formula & symmetry & theory & remark & result \\
\hline
tetragonal Cs$_{2}$PbZnO$_{4}$ & I$\bar{4}$ & r2SCAN meta-GGA & - & electron occupation of the 3d subshell per zinc atom 9.9; centroid of the occupied Zn 3d PDOS (E$_{VBM}$ = 0) -4.34 eV; electron occupation of the 2p subshell per oxygen atom 5.1; centroid of the occupied O 2p PDOS (E$_{VBM}$ = 0) -1.59 eV \\
tetragonal CrNi$_{6}$Al & P4/mmm & r2SCAN meta-GGA & - & Drude plasma energy ħΩ_p 3.24 eV; Fermi-surface rms average of v$_{F}$ 2.21 ×10⁵ m/s; ρ$_{0λ}$ product 13.2 ×10⁻¹⁶ Ω m²; lowest plasma frequency ω$_{p}$ 2.74 eV; ħω_p (max) 3.46 eV; ρλ product along the best axis 11.6 ×10⁻¹⁶ Ω m² \\
Li3VF6 & Pna21 & r2SCAN+U & - & shortest Li–F bond length 1.86 Å; shortest V–F bond length 1.91 Å \\
tetragonal InGa$_{8}$ & I4/mmm & r2SCAN meta-GGA & - & electron occupation of the 5s subshell per indium atom 1.1; indium 5s band centre (filled states only, Fermi level at zero) -4.77 eV; electron occupation of the 5p subshell per indium atom 1.7; indium 5p band centre (filled states only, Fermi level at zero) -4.57 eV; electron occupation of the 4s subshell per gallium atom 1.3; gallium 4s band centre (filled states only, Fermi level at zero) -5.11 eV \\
monoclinic Ta$_{5}$Mo$_{3}$ & C2/m & r2SCAN meta-GGA & - & DOS(E$_{F}$) 0.75 per eV per atom \\
orthorhombic BaAg$_{2}$SnTe$_{4}$ & I222 & r2SCAN+rVV10 & - & interband part of Im ε(ω) at a photon energy of 0.5 eV 0.92; interband part of Im ε(ω) at a photon energy of 0.75 eV 0.71; interband part of Im ε(ω) at a photon energy of 1 eV 0.83; interband part of Im ε(ω) at a photon energy of 1.25 eV 1.2; interband part of Im ε(ω) at a photon energy of 1.5 eV 2.0; interband part of Im ε(ω) at a photon energy of 2 eV 4.2 \\
hexagonal Mo$_{2}$Mn$_{3}$Ni & P6$_{3}$/mmc & r2SCAN meta-GGA & - & volume scaling exponent of the magnetic moment 1.60; hydrostatic bulk modulus 155 GPa \\
ZnAlAsS & R3m & r2SCAN meta-GGA & - & shear modulus G 40.2 GPa; Young's modulus E 102 GPa; ν 0.27; D$_{calc}$ 3.89 g/cm3; hydrostatic bulk modulus 74.4 GPa; universal anisotropy 0.66 \\
monoclinic BaSb$_{2}$ & P2$_{1}$/m & r2SCAN+rVV10 & - & reflectance at 450 nm 44 %; reflectance at 550 nm 41 %; reflectance at 633 nm 40 %; reflectance at 650 nm 40 % \\
ScTi4N5 & Immm & r2SCAN meta-GGA & metallic, and in good metals electrons carry most of the heat & Pugh's ratio B/G 1.43; v$_{l}$ 10.2 km/s; speed of sound (transverse waves) 6.11 km/s; Debye sound velocity v$_{D}$ 6.76 km/s; θ$_{D}$ 940 K; κ$_{L}$,min 2.7 W/(m·K) \\
HfCuAu4 & C2/m & r2SCAN meta-GGA & - & bare Drude plasma energy 5.15 eV; smallest principal Drude plasma energy ħω_p 4.48 eV; solar energy absorption of an opaque layer 45 %; light transmittance τ$_{v}$ of a 10 nm layer 32 %; energy width ΔE of the hyperbolic window 0.00 eV; mean imaginary part of the interband dielectric function from 800 to 2500 nm 22 \\
tetragonal CeCoPH & P4/nmm & r2SCAN meta-GGA & - & local magnetic moment on Ce -0.73 μ_B; local magnetic moment on P 0.03 μ_B \\